| Formula | Symmetry | System | Theory | Remark | Result |
|---|---|---|---|---|---|
| rhombohedral AsSnTe3 | R3m, No. 160 | freestanding sheet, 1-layer-thick film | r2SCAN+rVV10 | - | near-Fermi-level density of states (DOS, window half-width ≈ 0.2 eV) 0.480 states/eV per atom |
| tetragonal CrN2Nb2Ta | P4/nmm, No. 129 | substitutional Ni impurity at the Cr site, sublattice concentration 1/8 | TM | - | near-Fermi-level density of states (DOS, window half-width ≈ 0.4 eV) 0.586 states/eV per atom |
| triclinic Au3O6Sc | P-1, No. 2 | substitutional Zn impurity at the Au site (site 1 of 3), sublattice concentration 1/9 | rVV10 | doubtful: it includes the strain energy of another functional's geometry | substitution energy E_sub -1.58 eV |
| orthorhombic Ca3Ge2La | Pmc21, No. 26 | (110) surface, film 4.2 angstroms in thickness | r2SCAN+D3(BJ)-ATM | - | vacuum work function 2.66 eV |
| tetragonal Hg2Te3Zn | I-4m2, No. 119 | - | r2SCAN+D3(BJ) | - | formation energy from the elements -0.28 eV atom⁻¹ |
| Ca3MgIn12 | P4/mmm | neutral Mg-on-Ca antisite (site 1 of 2), 32-atom cell | r2SCAN+SOC | - | near-Fermi-level density of states (DOS, window half-width ≈ 0.4 eV) 0.444 states/eV per atom |
| monoclinic Cu4Hf2Ni3 | C2/m, No. 12 | substitutional Sc impurity at the Hf site, sublattice concentration 1/8 | r2SCAN+rVV10 | doubtful: it includes the strain energy of another functional's geometry | substitution energy E_sub 0.01 eV |
| orthorhombic CoSiZr | Pnma, No. 62 | (001) surface, film 10.6 angstroms in thickness | DFT-r2SCAN | - | near-Fermi-level density of states (DOS, window half-width ≈ 0.2 eV) 0.812 states/eV per atom |
| tetragonal CHf2N2Nb | I4mm, No. 107 | (110) surface, film 4.5 angstroms in thickness | DFT-HSE06 | doubtful: it includes the strain energy of another functional's geometry | surface energy γ 1.61 J m⁻² |
| Ba2LaFeO6 | Fm-3m | - | DFT-r2SCAN | not the ground state | GH 58.57 GPa; E_Hill 153.6 GPa; elastic modulus C11 255.1 GPa; elastic modulus C12 76.32 GPa; elastic modulus C44 43.84 GPa; maximum local spin moment 2.655 Bohr magnetons |
| tetragonal Mg4NiRh | P4/mmm, No. 123 | - | PET-OMat-S (machine-learned potential) | - | lowest ω_opt(Γ) (< 0 if imaginary) 70.74 cm-1 |
| trigonal Al2Cu3Hf2Ni | P3m1, No. 156 | substitutional Sc impurity at the Hf site (14-fold site), sublattice concentration 1/8 | DFT-r2SCAN | - | lattice parameter along the a axis 4.154 angstrom; length of lattice vector c 7.921 angstrom; average distance from the dopant site to its 14 nearest neighbors 2.893 angstrom; relative change in volume per atom 0.225 % |
| Zr2BTe | P63/mmc | (11-20) surface, 9.0 Å film | DFT-PBEsol | - | vacuum work function 3.97 eV |
| orthorhombic In2ScZn | Cmcm, No. 63 | neutral vacant In site, vs. pure elements, 32 atoms/cell | PET-OMat-S (machine-learned potential) | - | E_form 0.88 eV |
| Ni3PdAl4Pb4 | P-43m | - | DFT-r2SCAN | - | near-Fermi-level density of states (DOS, window half-width ≈ 0.4 eV) 0.330 states/eV per atom |
| marcasite-type N2Ru | - | substitutional In impurity at the Ru site, sublattice concentration 1/8 | MACE-MPA-0 (machine-learned potential) | - | substitution energy E_sub 0.33 eV |
| tetragonal Ca5Ga2In | I4/mcm, No. 140 | - | DFT-HSE06 | - | formation energy from the elements -0.42 eV atom⁻¹ |
| Ca2PbSnO6 | P21/c | (010) surface, 5.8 Å film | DFT-HSE06 | - | ionization energy 6.69 eV |
| RuIrNi2Al4 | R-3m | - | OFR2 | - | near-Fermi-level density of states (DOS, window half-width ≈ 0.4 eV) 0.477 states/eV per atom |
| CrCo8 | I4/mmm | - | DFT-r2SCAN | doubtful: the cells may be in different spin or electronic states, so their differences needn't come from the stated change | spin polarization around the Fermi energy -17.45 %; maximum local spin moment 2.425 Bohr magnetons |
| trigonal Co2P2Zr | P-3m1, No. 164 | (11-20) surface, film 5.4 angstroms in thickness | SevenNet-l3i5 (machine-learned potential) | - | surface energy γ 1.82 J m⁻² |
| trigonal C2CsPtRb | P3m1, No. 156 | (11-20) surface, film 11.0 angstroms in thickness | MS2 | - | ionization energy 1.88 eV |
| rhombohedral Cu3Na2P2Rb | R-3m, No. 166 | neutral interstitial P, vs. pure elements, 32 atoms/cell | DFT (LDA) | doubtful: it includes the strain energy of another functional's geometry | E_form 1.46 eV |
| PdAuAg | - | (100) film, about 9 Å thick (on the ordered crystal's own axes), with Cd for the outermost Ag | TASK | - | near-Fermi-level density of states (DOS, window half-width ≈ 0.2 eV) 0.326 states/eV per atom |